Computed values

Task: estimate the LAK result for Al3Sc2P3S3 (Pmm2, No. 25).
Answer: calculated E_g^dir 2.633 eV

Q: What does PBEsol give for InPdZrLi (P4/nmm, No. 129)?
A: The DOS within ~0.2 eV of E_F is 0.431 states/eV per atom.

Q: What does HSE06 give for AcLi2NaP2 (P-3m1, No. 164) (+1.6% uniaxial strain along [0001], other dimensions held)?
A: The calculated band-gap energy is 1.5 eV.

Task: estimate the PET-OMat-S (machine-learned potential) result for ordered Cs0.5Rb0.5CuH2 (F-43m, No. 216).
Answer: atomic volume 16 Å³ per atom

Task: estimate the r²SCAN result for NpB2Si (R-3m, No. 166).
Answer: net magnetic moment μ 0.9 μB/atom

Task: estimate the HSE06 result for Mg5CaSe6 (C2/m, No. 12) (-0.8% biaxial strain in the (100) plane).
Answer: lattice parameter a 6.813 Å, lattice parameter b 11.67 Å, unit-cell parameter c 6.731 Å, density 4.176 g cm⁻³, average nearest-neighbor distance 2.692 Å and smallest first-neighbour distance of selenium 2.650 Å

Q: What does PET-OMat-S (machine-learned potential) give for Co3Ru3Mo2 (Amm2, No. 38)?
A: The lowest q = 0 optical phonon frequency ν_opt (minus sign if imaginary) is 115.9 cm⁻¹.

Task: estimate the PBEsol result for LaPd2Zn2 (I4/mmm).
Answer: atomic volume 19 Å³ per atom

Q: What does BEEF-vdW give for La2NiO4 (I4/mmm) (+3.6% shear strain between [100] and [001]) (remark: not the ground state)?
A: The net magnetic moment μ is 0.2 μB/atom.

Q: What does HSE06 give for ordered Zn0.25Hg0.75S (P-43m, No. 215)?
A: The calculated E_g^dir is 1.033 eV.

Q: What does PBEsol give for AlW4GeC2 (P-6m2, No. 187) (remark: without LO-TO splitting)?
A: The ω_max(Γ) is 625 cm⁻¹.

Task: estimate the PBEsol result for InTlB2O6 (R-3, No. 148) (-2% biaxial strain in the (11-20) plane).
Answer: calculated band-gap energy 1.8 eV

Q: What does M06 give for AlCr2ScO6 (R3, No. 146)?
A: The maximum spin magnetic moment on a single atom is 3.001 μB.

Task: estimate the MACE-MPA-0 (machine-learned potential) result for Al7Cu2Ni3Co2 (Amm2, No. 38) (-3% biaxial strain in the (010) plane).
Answer: E_strain 25.31 meV per atom and average in-plane stress (tensile positive) -11.96 GPa

Task: estimate the rVV10 result for C8H24Cl2CuN4O8 (P-1, No. 2).
Answer: maximum spin magnetic moment on a single atom 0.539 μB

Q: What does HSE06 give for Mo2CoNi2Si4 (P3m1)?
A: The formation energy is 0.0 eV atom⁻¹.

Task: estimate the r²SCAN result for zinc dihydride (P4_2/mnm, No. 136) (on the lattice of MgH2) (remark: doubtful).
Answer: average nearest-neighbor distance 1.860 Å

Task: estimate the vdW-DF3-opt2 result for Pb2SnLa6 (Amm2, No. 38).
Answer: DOS within ~0.2 eV of E_F 1.091 states/eV per atom

Q: What does r2SCAN+D3(BJ) give for TcHgF6 (C2/m, No. 12) (+3.38% shear strain between [001] and [010])?
A: The E_strain is -0.252 meV per atom and the shear stress τ is -0.051 GPa.

Task: estimate the HSE12s result for ordered Ag4Al1.5Ga1.5 (Pm, No. 6) (Pm order with 67% unlike pairs).
Answer: DOS within ~0.4 eV of E_F 0.247 states/eV per atom

Task: estimate the PET-OMat-S (machine-learned potential) result for Zr4FePdP2 (Pm).
Answer: atomic volume 18 Å³ per atom

Q: What does r²SCAN give for Sr5N2SeS (Cm, No. 8)?
A: The effective mass of electrons is 0.30 m0.

Q: What does r²SCAN give for MoZr2Mg (P4/mmm, No. 123)?
A: The lattice parameter a is 3.440 Å, the unit-cell parameter c is 6.967 Å, the density is 6.097 g cm⁻³, the average nearest-neighbor distance is 2.934 Å, the smallest first-neighbour distance of molybdenum is 2.871 Å and the distance from Mo to its farthest first-shell neighbor is 2.871 Å.

Q: What does HSE06 give for Mo8Cu (I4/mmm, No. 139)?
A: The DOS within ~0.2 eV of E_F is 0.585 states/eV per atom.

Task: estimate the rev-vdW-DF2+U result for Rb2Na2Li2SbP (Pm).
Answer: effective mass of electrons 0.16 m0

Task: estimate the rSCAN result for MoTi2C2 (P-6m2, No. 187).
Answer: DOS within ~0.2 eV of E_F 0.419 states/eV per atom

Task: estimate the r²SCAN result for ordered Cd0.5Hg0.5Se0.5Te0.5 (Pmm2, No. 25) (+1% biaxial strain in the (010) plane).
Answer: calculated band-gap energy 0.0 eV

Q: What does r2SCAN+rVV10 give for MnAsS4 (C2/m) (spins parallel)?
A: The atomic volume is 19 Å³ per atom.

Task: estimate the r²SCAN result for ordered Zn0.4Hg0.6S0.4Te0.6 (Cm, No. 8).
Answer: atomic volume 28 Å³ per atom

Q: What does PBEsol give for Lu2Ba2S5 (Ima2, No. 46)?
A: The calculated E_g^dir is 1.764 eV.

Q: What does PET-OMat-S (machine-learned potential) give for Bi2HgSn2 (I4/mmm, No. 139) (remark: without LO-TO splitting)?
A: The ω_max(Γ) is 121 cm⁻¹.

Task: estimate the HSE06+D3(BJ) result for C16H14IN3S2 (P1) (at 6 GPa).
Answer: effective mass of electrons 1.94 m0